DFT results

According to r²SCAN, NaBeAs (P-6m2) has a reciprocal of the direction-averaged inverse hole effective mass of 0.538 m₀. At the PET-MAD-S 1.6 (machine-learned potential) level, the francium thallium indium chloride Fr$_{2}$Tl$_{3}$InCl$_{6}$ (Amm2, no. 38) shows a cell volume per atom of 37.2 Å³ per atom. According to r²SCAN, YAu intermetallic (Cmcm, no. 63) has a mean density of states in a window of roughly ±0.2 eV centred on E$_{F}$ of 0.682 states/eV per atom, a mean Fermi velocity ⟨v$_{F}$⟩ of 3.906 10⁵ m/s, a Drude ħω_p (rms average over x, y and z) of 3.778 eV and a product of resistivity and electron mean free path, averaged over directions of 16.25 10⁻¹⁶ Ω m². According to rMS-RPBEl, tetra-auricupride (AuCu) (-2% uniaxial strain along [100]) has a mean density of states in a window of roughly ±0.2 eV centred on E$_{F}$ of 0.262 states/eV per atom, a mean Fermi velocity ⟨v$_{F}$⟩ of 10.05 10⁵ m/s and a σ$_{uniaxial}$ (tensile > 0) of -2.976 GPa. At the MACE-MPA-0 (machine-learned potential) level, VCo3S4 (P-43m) (remark: without LO-TO splitting) shows a highest-frequency Γ mode without LO–TO splitting of 373 1/cm. At the GGA-PBEsol level, MoCo2NiAl2 (I4mm) shows a mean density of states in a window of roughly ±0.4 eV centred on E$_{F}$ of 0.690 states/eV per atom, a DOS spin polarization near E$_{F}$ of 3.19 %, a Voigt–Reuss–Hill shear modulus of 97.35 GPa, a Hill Young's modulus E$_{H}$ of 253.1 GPa, a largest normal-mode wavenumber at the simulation cell's Brillouin-zone center of 407.0 1/cm and a max. atomic spin moment m$_{s}$ of 0.412 μB. According to GGA-PBEsol, the manganese zinc telluride MnZn$_{3}$Te$_{4}$ (P$\bar{4}$2m, no. 111) (-1.6% biaxial strain in the (110) plane) has a cell volume per atom of 27.8 Å³ per atom. According to r²SCAN, the cadmium zinc selenide CdZn$_{2}$Se$_{3}$ (Imm2, no. 44) (remark: without LO-TO splitting) has a highest-frequency Γ mode without LO–TO splitting of 216 1/cm. At the DFT-LDA level, Li2ClBr (P-4m2) shows a theoretical smallest direct gap of 4.867 eV. At the MS-PBEl level, BaSrZnAg intermetallic (F$\bar{4}$3m, no. 216) shows a cell volume per atom of 32.8 Å³ per atom. According to HSE, K$_{3}$TaSeTe$_{3}$ (R3m, no. 160) (+1.6% uniaxial strain along [1-100]) has an average transverse strain of -0.845 %. At the EAM (force field) level, TaAu (Pm-3m) (1 + 1 superlattice) (remark: doubtful: the cell is unstable against strain in DFT) shows a Voigt–Reuss–Hill shear modulus of 41.63 GPa, a Hill Young's modulus E$_{H}$ of 116.5 GPa, a polycrystalline Poisson's ratio ν (Hill average) of 0.399, a longitudinal sound speed in the polycrystalline material of 3.814 km s⁻¹, a polycrystalline transverse sound velocity of 1.564 km s⁻¹ and a Θ$_{D}$ (elastic) of 199.5 K. At the GGA-PBEsol level, defect chalcopyrite mercury indium selenide shows an elastic modulus C$_{44}$ of 22.09 GPa, a polycrystalline Poisson's ratio ν (Hill average) of 0.277, a longitudinal sound speed in the polycrystalline material of 2.805 km s⁻¹, a polycrystalline transverse sound velocity of 1.557 km s⁻¹ and a Θ$_{D}$ (elastic) of 169.5 K. According to GGA-PBEsol, AgZn2InSe4 (I-42m) (-4.5% biaxial strain in the (001) plane) has a min. optical phonon freq. at Γ (imag. as negative) of 39.77 1/cm. According to GGA-PBEsol, Sn$_{2}$Ge$_{4}$SeTe$_{5}$ (P3m1, no. 156) has a min. optical phonon freq. at Γ (imag. as negative) of 32.61 1/cm. According to r²SCAN, CrFe$_{2}$Ni intermetallic (P4/mmm, no. 123) (at 2.5 GPa) (remark: doubtful) has a cell volume per atom of 11.5 Å³ per atom. At the r²SCAN level, Rb2CdSnBr6 (R3) shows a cell volume per atom of 35.3 Å³ per atom. At the HSE level, Pt$_{2}$AgAu intermetallic (P2/m, no. 10) shows a cell volume per atom of 16.1 Å³ per atom. According to r²SCAN, RaSrBr4 (R-3m) (+3% biaxial strain in the (0001) plane) has an ε(0) of 9.9. At the r²SCAN level, the calcium mercury zinc telluride CaHg$_{2}$Zn$_{2}$Te$_{5}$ (R3m, no. 160) shows a theoretical energy band gap of 0.64 eV. At the CAM-B3LYP level, MgZrIrAl (F-43m) shows a theoretical smallest direct gap of 4.446 eV. According to GGA-PBEsol, pyrite-type PtP2 (Pa-3) has a Voigt–Reuss–Hill shear modulus of 125.2 GPa, a Hill Young's modulus E$_{H}$ of 310.0 GPa, an elastic modulus C$_{11}$ of 430.9 GPa, an elastic modulus C$_{12}$ of 79.83 GPa and an elastic modulus C$_{44}$ of 99.65 GPa. At the MACE-MPA-0 (machine-learned potential) level, NbVMo2 (P4/mmm) (remark: without LO-TO splitting) shows a highest-frequency Γ mode without LO–TO splitting of 265 1/cm. At the optB88-vdW level, Ni$_{9}$Cu$_{2}$Ag intermetallic (C2/m, no. 12) (remark: doubtful: it includes the strain energy of another functional's geometry) shows an enthalpy of formation of 0.08 eV/atom.